Computed values

crystal	case	functional	remark	result
Al(CH$_{3}$)ClI(a) → Al(CH$_{3}$)Cl(a) + I(a) on the Al-terminated (110) face of Al$_{3}$Ta	-	optB88-vdW//rev-vdW-DF2	this method puts whole depositions too far uphill	energy change of the surface reaction, each species adsorbed on its own 0.30 eV
silicon-I	B$_{Si}$-Mn$_{i}$, charge +1, spin 5/2, about C3v symmetry, nucleus: Si with 1 B at 2.18 Å, 3 Si at 2.37 to 2.48 Å and 1 Mn at 2.60 Å, 2.6 Å from the atom with the most spin, mean of 3 alike	PBEsol on HSE06 geometries	-	Voronoi atomic spin population ρ 0.062 electrons
H-atom loss on electron ionization of gaseous InH$_{2}$(OH) (products: InH(OH)⁺ + H + 2 e⁻)	-	ωB97M-V//ωB97X-D3(BJ)	not checked against measurements	thermochemical threshold at 0 K 10.05 eV
gaseous Hf(NHSi(NH2)3)(CH3)Cp2	-	ωB97X-D3(BJ)	-	electric dipole magnitude 0.94 D
amorphous SiO$_{2}$ with 4.1 × 10¹⁴ F atoms/cm²	etch step (*O)2SiF2 + CF4(g) → (*O)SiF3 + *OCF3 (CF4 breaking the Si-O back bond), reacting Si: initial d(Si-F) = 1.56, 1.58 Å, d(Si-O) = 1.60, 1.61 Å, 1.61 Å bond broken, 1.45 nm² supercell	r2SCAN+rVV10	not checked against measurements; an adsorbed atom ends beneath the surface; one patch of a glass that a learned potential made; one site of one small amorphous model; the surface is metastable, as it has a lower form	reaction energy at the most favourable site found (product relative to separated reactants) -0.02 eV
O dangling bond (backed by one Si) near the interface of SiO2 on Si(111)	d = 4.2 Å into a-SiO$_{2}$ from interface 1, E$_{F}$ − E$_{V}$(Si) = 0, H$_{2}$-molecule chemical potential	r2SCAN	one site in one model; not checked against measurements	E^f (q = -1), H-passivated site as reference 2.38 eV
gas-phase reaction e + BFCl → BF + Cl⁺ + 2e	-	CCSD(T)//ωB97X-D3(BJ)	not checked against measurements	thermochemical threshold at 0 K 15.60 eV
H$_{2}$O + GeH(OH)$_{2}$(GeH$_{3}$) reaction yielding H$_{2}$ + Ge(OH)$_{3}$(GeH$_{3}$) in water	pure water as a continuum only, non-dissociated solutes at 1 mol/L	ωB97M-V/SMD//B3LYP-D4	checked against only a few measurements	ΔG$_{rxn}$ at 25 °C -26.3 kJ mol⁻¹; reaction energy (electronic, no ZPE or thermal corrections) -11.9 kJ mol⁻¹